DFT results

[ωB97M-V//ωB97X-D3(BJ)] gas-phase ligand exchange Si(CH3)3(N(CH3)2) + Al(CH3)3 → Si(CH3)4 + Al(N(CH3)2)(CH3)2 (remark: not checked against measurements): singlet TS enthalpy relative to isolated reactants (T = 298 K) = 57.5 kJ/mol
[ωB97M(2)//PBE0-D3(BJ)] gas-phase reaction BCl2(OtBu) → BCl2(OH) + Me2C=CH2 (remark: not checked against measurements): one-step enthalpy of the transition state relative to the reactants at 298 K = 199.2 kJ/mol
[r²SCAN+rVV10//PBE0-D3(BJ)] gas-phase reaction Al(EtCp)Cl2 → Al(CH3)Cl2 + cyclo[C(CH2)CHCHCHCH] (remark: the same calculation in ωB97M-V missed its lab check on main-group barriers; a bond opens before this saddle, over an unknown barrier): Eyring activation enthalpy at 298 K (single step) = 185.1 kJ/mol
[ωB97M(2)//PBE0-D3(BJ)] gas-phase reaction MoF5 + NH3 → MoF4(NH2) + HF (remark: not checked against measurements; the reactants first form a complex; the barrier from the reactants' complex may be much higher): apparent enthalpy barrier of the single step at 298 K, relative to infinitely separated reactants = -2.8 kJ/mol
[PBE0-D3(BJ)] the gas-phase reaction SiH2(NEt2)2 + NH3 → SiH(NH2)(NEt2)2 + H2 (remark: not checked against measurements; the barrier from the reactants' complex may be much higher): apparent enthalpy barrier of the single step at 298 K, relative to infinitely separated reactants = 124.1 kJ/mol, entropic term ΔS‡ of the one-step barrier at 298 K and 1 bar, measured from separated reactants = -175 J/(mol K)
[PBE0-D3(BJ)//ωB97X-D3(BJ)] the gas-phase ligand exchange SiH2I2 + Al(CH3)3 → SiH2ICH3 + Al(CH3)2I (remark: not checked against measurements): singlet TS enthalpy relative to isolated reactants (T = 298 K) = 54.0 kJ/mol
[CCSD(T)//PBE0-D3(BJ)] gas-phase reaction SiF3(NHiPr) → SiHF3 + HN=CMe2 (remark: not checked against measurements): one-step enthalpy of the transition state relative to the reactants at 298 K = 299.3 kJ/mol
[ωB97M-V//ωB97X-D3(BJ)] the gas-phase protolysis Rh(CH2CHCH2)3 + (CH3)3CNH2 → Rh((CH3)3CNH)(CH2CHCH2)2 + CH3CHCH2 (remark: this method missed its lab check on activation energies): singlet TS enthalpy relative to isolated reactants (T = 298 K) = 87.9 kJ/mol
[ωB97M-V//ωB97X-D3(BJ)] gas-phase reaction Hf(CH3O)(MeCp)2(CH3) + B(OH)(OSiH3)2 → Hf(OB(OSiH3)2)(MeCp)2(CH3) + CH3OH, second reactant: a molecular model of boron's hydroxyl; surface modeled: silica (remark: not checked against measurements): singlet TS enthalpy relative to isolated reactants (T = 298 K) = -8.0 kJ/mol
[PBE0-D3(BJ)//ωB97X-D3(BJ)] gas-phase H₂O oxidative addition at the iridium center of [Ir(acac)(CO)] affording [IrH(acac)(OH)(CO)], acac: acetylacetonate (remark: the same calculation in ωB97M-V missed its lab check on activation energies): singlet TS enthalpy relative to isolated reactants (T = 298 K) = -52.9 kJ/mol
[CCSD(T)//PBE0-D3(BJ)] gas-phase reaction SnH3Me → SnH2 + CH4 (remark: not checked against measurements): one-step enthalpy of the transition state relative to the reactants at 298 K = 224.5 kJ/mol
[PBE0-D3(BJ)//ωB97X-D3(BJ)] SiCl(CH₃)₃ + SiH₃N(CH₃)₂ → Si(CH₃)₃(N(CH₃)₂) + SiH₃Cl ligand-transfer reaction in the gas phase (remark: not checked against measurements): singlet TS enthalpy relative to isolated reactants (T = 298 K) = 109.8 kJ/mol
[CCSD(T)//PBE0-D3(BJ)] gas-phase reaction TiCp(OMe)3 + H2 → TiH(OMe)3 + CpH (remark: not checked against measurements): apparent enthalpy barrier of the single step at 298 K, relative to infinitely separated reactants = 207.5 kJ/mol
[ωB97M-V//PBE0-D3(BJ)] gas-phase reaction SiH3(OSiH3) → SiH2 + SiH3(OH) (remark: not checked against measurements): one-step enthalpy of the transition state relative to the reactants at 298 K = 335.1 kJ/mol, activation Gibbs energy ΔG‡ at 298 K and 1 bar for a single step = 334 kJ/mol, activation Gibbs energy ΔG‡ at 500 K and 1 bar for a single step = 331 kJ/mol, activation Gibbs energy ΔG‡ at 700 K and 1 bar for a single step = 328 kJ/mol
[PW6B95-D3(BJ)//ωB97X-D3(BJ)] the gas-phase reaction Zr(N(CH3)2)4 + HOSiH2OSiH2OH → Zr(OSiH2OSiH2OH)(N(CH3)2)3 + HN(CH3)2, path: proton relay through the neighboring OH; second reactant: a molecular model of a pair of neighbouring silanols; surface modeled: silica (remark: not checked against measurements; the direct proton transfer may be lower): singlet TS enthalpy relative to isolated reactants (T = 298 K) = -69.4 kJ/mol
[ωB97M(2)//PBE0-D3(BJ)] gas-phase reaction SiCl3(NEt2) → SiHCl3 + EtN=CHMe (remark: not checked against measurements): one-step enthalpy of the transition state relative to the reactants at 298 K = 291.7 kJ/mol
[ωB97M(2)//PBE0-D3(BJ)] the gas-phase reaction ScBr3 + H2O → ScBr2(OH) + HBr (remark: not checked against measurements; the saddle lies below the separated products; the reactants first form a complex; the barrier from the reactants' complex may be much higher): apparent enthalpy barrier of the single step at 298 K, relative to infinitely separated reactants = -25.7 kJ/mol
[r²SCAN-D4//PBE0-D3(BJ)] gas-phase reaction In(NMe2)3 + NH3 → In(NH2)(NMe2)2 + HNMe2 (remark: not checked against measurements; the saddle lies below the separated products; the reactants first form a complex; the barrier from the reactants' complex may be much higher): apparent enthalpy barrier of the single step at 298 K, relative to infinitely separated reactants = -32.9 kJ/mol
[CCSD(T)//ωB97X-D3(BJ)] the gas-phase protolysis SiCl(CH3)3 + HI → SiI(CH3)3 + HCl (remark: the same calculation in ωB97M-V missed its lab check on activation energies; its basis overbinds saddles with such heavy atoms, so the barrier is probably too low): singlet TS enthalpy relative to isolated reactants (T = 298 K) = 158.3 kJ/mol
[PBE0-D3(BJ)] gas-phase reaction RuCp(allyl)(CO) + NH3 → Ru(allyl)(NH2)(CO) + CpH (remark: not checked against measurements; the saddle lies below the separated products; the barrier from the reactants' complex may be much higher): apparent enthalpy barrier of the single step at 298 K, relative to infinitely separated reactants = 167.0 kJ/mol, entropic term ΔS‡ of the one-step barrier at 298 K and 1 bar, measured from separated reactants = -152 J/(mol K)
[r²SCAN-D4//PBE0-D3(BJ)] gas-phase reaction AlBr3 + HF → AlFBr2 + HBr (remark: not checked against measurements; the saddle lies below the separated products; the reactants first form a complex; the barrier from the reactants' complex may be much higher): apparent enthalpy barrier of the single step at 298 K, relative to infinitely separated reactants = -51.6 kJ/mol
[PBE0-D3(BJ)//ωB97X-D3(BJ)] gas-phase reaction CoCp(CO) + SiH3NHSiH3 → CoH(N(SiH3)2)Cp(CO), second reactant: a molecular model of an imide bridge; surface modeled: silicon nitride (remark: not checked against measurements): TS enthalpy relative to isolated reactants (triplet surface, T = 298 K) = 120.6 kJ/mol
[ωB97M-V//ωB97X-D3(BJ)] gas-phase reaction TaF₅ + H₂O₂ → Ta(OOH)F₄ + HF (remark: this method missed its lab check on activation energies; the saddle lies below the separated products): singlet TS enthalpy relative to isolated reactants (T = 298 K) = 11.7 kJ/mol
[PBE0-D3(BJ)//ωB97X-D3(BJ)] MoO₂Cl₂ + SiH₂Cl₂ → MoO(SiH₂ClO)Cl₃ (addition, gas phase) (remark: not checked against measurements): singlet TS enthalpy relative to isolated reactants (T = 298 K) = 65.5 kJ/mol